monoclinic Al2 O7 Si2 (C2/m, No. 12)
functional: TM
formation enthalpy: -2.93 eV atom⁻¹
lab value: Al2 O7 Si2 (phase not stated): formation enthalpy -3.026 eV/atom (298 K)

orthorhombic hafnium germanate (HfGeO4) (Pmn2_1, No. 31)
functional: rev-vdW-DF2
remark: doubtful: it includes the strain energy of another functional's geometry
formation enthalpy: -2.73 eV atom⁻¹

tetragonal Au1 Ir4 Pd1 Zn6 (I4/mmm, No. 139)
functional: r2SCAN
formation enthalpy: -0.28 eV atom⁻¹

monoclinic Cd1 I4 V1 (C2/m, No. 12)
functional: vdW-DF2
formation enthalpy: -0.82 eV atom⁻¹